{"compound": "monoclinic Hg₂(OH)Cl", "space_group": "P2₁/m, #11", "method": "r²SCAN+D4", "formation energy from the elements [eV atom⁻¹]": -0.67}
{"compound": "CdUO4", "space_group": "Cmmm", "method": "DFT-r2SCAN", "calculated density [g/cm³]": 8.05, "energy relative to competing phases [meV/atom]": -56, "E_coh per atom [eV atom⁻¹]": 5.64}
{"compound": "CaAl2Te4", "space_group": "C2/c", "method": "r²SCAN+rVV10", "incompressibility [GPa]": 27}
{"compound": "hexagonal CsZrI₃", "space_group": "P6₃/mmc, #194", "method": "r²SCAN+rVV10", "net magnetization [Bohr magnetons per atom]": 0.00}
{"compound": "monoclinic TaO(AsO₄)", "space_group": "Cc, #9", "method": "DFT-r2SCAN", "low-frequency dielectric constant": 30.7}
{"compound": "orthorhombic Hf₂O(PO₄)₂", "space_group": "Cmce, #64", "method": "DFT-r2SCAN", "optical permittivity ε_opt": 3.17, "frequency of the softest optical mode at the Brillouin-zone center [cm^-1]": 53, "top of the phonon spectrum at Γ with the LO–TO correction applied [cm^-1]": 1301}
{"compound": "tetragonal CuAlSn₂P₄", "space_group": "I4̄, #82", "method": "a learned potential, on a structure that the potential relaxed and DFT didn't", "equilibrium volume V0 from ML force field relaxation only (no DFT relaxation) [Å3/atom]": 21.70, "MLFF formation energy E_form of the MLFF-optimised structure without DFT re-optimisation [eV atom⁻¹]": -0.267, "MLP-predicted formation energy with respect to competing phases for a structure relaxed by the MLP only, without DFT [meV/atom]": 3}
{"compound": "trigonal PtSbTe", "space_group": "P3m1, #156", "method": "r²SCAN+rVV10", "calculated density [g/cm³]": 10.14, "E_coh per atom [eV atom⁻¹]": 4.21, "D(EF) [per eV per atom]": 0.439}
{"compound": "hexagonal ZnTeO₃", "space_group": "P6₃, #173", "method": "r²SCAN, static, by perturbation theory", "d_powder(ω = 0) [pm/V]": 2.25, "static second-harmonic d coefficient for like polarizations in the most favorable direction [pm/V]": 2.68}
{"compound": "PdSBr2", "space_group": "P-1", "method": "HSE06+D3", "computed bandgap energy [eV]": 2.24}
{"compound": "cubic NaTh₃PbAs₃", "space_group": "Pm3̄m, #221", "method": "DFT-r2SCAN", "formation energy from the elements [eV atom⁻¹]": -0.98}
{"compound": "rhombohedral NaNO₃", "space_group": "R32, #155", "method": "DFT-r2SCAN", "net magnetization [Bohr magnetons per atom]": 0.00}
{"compound": "Na2TiS3", "space_group": "C2/m", "method": "r²SCAN+rVV10", "net magnetization [Bohr magnetons per atom]": 0.00}
{"compound": "orthorhombic BaZn₂O₃", "space_group": "Cmc2₁, #36", "method": "r²SCAN, for one domain at 0 K", "absolute c-axis piezoelectric strain coefficient d33 [pC/N]": 6.0}
{"compound": "monoclinic AlRhO₃", "space_group": "C2/m, #12", "method": "G₀W₀@r²SCAN", "smallest direct quasiparticle gap from G0W0 on top of r2SCAN [eV]": 3.37, "lowest direct bandgap relative to the fundamental bandgap (one-shot GW from r2SCAN) [eV]": 0.04}
{"compound": "tetragonal AgBrCl", "space_group": "I4/mmm, #139", "method": "r²SCAN+rVV10", "highest Γ-point phonon frequency without LO–TO splitting [cm^-1]": 283, "Raman shift of the strongest line from 150 to 450 cm⁻¹ [cm^-1]": 283, "scattering efficiency S of the strongest band at Raman shifts from 150 to 450 cm⁻¹ [10⁻⁹ per cm and steradian]": 7122.9, "Raman efficiency summed over all non-longitudinal modes between 150 and 450 cm⁻¹ [10⁻⁹ per cm and steradian]": 9740.7, "area of the strongest Raman peak at 150–450 cm⁻¹ normalized to the total area above 50 cm⁻¹ (LO phonons omitted) [%]": 71}